First-principles data

When the band of the Si-O stretch of O bonded to Hf and Si (the higher in wavenumber of 2 such; one mode per cell) at the reacting site after the step O-H* + O-Hf(NEtMe)3* → (O)2Hf(NEtMe)2* + HNEtMe (earlier: Hf(NEtMe)4 binds at O-H and loses NEtMe as HNEtMe) on amorphous SiO2 slab bearing 4.1 OH per square nanometer of surface (supercell cross-section 1.5 nm²) is calculated with DFT (PBEsol) (remark: one small patch, and a learned potential made the glass; the product may have lower forms), the bond length averaged over the stretching bonds is 1.620 Å.
We ran DFT (PBEsol) on the band of the Si-H stretch of SiH bonded to Cl and two Ge (one mode per cell) at the reacting site before the step Cl* + H* → HCl(g) (with both atoms from the first of two neighbouring top atoms that aren't dimerised (SiH-Cl and SiH-H); each site atom also has an outer H) on otherwise H-covered Ge(001)-2×1, with its top layer of Si (supercell cross-section 2.6 nm²) and found that its bond length averaged over the stretching bonds is 1.512 Å.
When the band of the Si-H stretch of SiH bonded to three Si (2 modes per cell) at the reacting site before the step SiH3* → SiH* + H2(g) (at two bonded surface atoms (Ge-SiH3 and Ge-H)) on H-terminated Si(110) (apart from the reaction site) (supercell cross-section 1.3 nm²) is calculated with r2SCAN+rVV10, the bond length averaged over the stretching bonds is 1.494 Å and the Cartesian harmonic force constant k coupling the two atoms along their bond is 15.8 eV/Å².
When the band of the N-H stretch of weakly hydrogen-bonded NH bonded to three Al (one mode per cell) at the reacting site after the step N-H* + HfCl4 → N-HfCl3* + HCl on AlN(10-10), with one NH2 on each top Al and one H on each top N (0.9 nm² cell) is calculated with rev-vdW-DF2 (remark: the product may have lower forms), the bond length averaged over the stretching bonds is 1.037 Å.
We ran rev-vdW-DF2 on the band of the O-H stretch of hydrogen-bonded OH bonded to two Al (the higher in wavenumber of 2 such; one mode per cell) at the reacting site after the step O-H* + MoCl5 → O-MoCl4* + HCl on hydroxylated α-Al2O3(0001), with 15.3 bridging OH per nm² (1.4 nm² cell) (remark: the product may have lower forms) and found that its bond length averaged over the stretching bonds is 0.982 Å.
We ran rev-vdW-DF2 on the band of the Si-N stretch of NH2 bonded to Si (mixed with the motion of the slab's own bonds; 2 modes per cell) at the reacting site before the step N-H* + HfCp(NMe2)3 → N-Hf(C5H5)(NMe2)2* + HNMe2 on (0001) face of beta-Si3N4 carrying 6.0 NH2 sites and 6.0 NH sites per nm² (supercell cross-section 1.5 nm²) and found that its bond length averaged over the stretching bonds is 1.741 Å.
When the band of the Si-H stretch of SiH3 bonded to Si (the higher in wavenumber of 2 such; one mode per cell) at the reacting site after the step SiH4(g) → SiH3* + H* (at an atom of a step's edge and the lower terrace's nearest (bare Si and bare C); with very narrow terraces) on otherwise H-covered 4H-SiC(000-1) with bilayer steps (2.6 nm² cell) is calculated with rev-vdW-DF2 (remark: the product may have lower forms), the bond length averaged over the stretching bonds is 1.498 Å.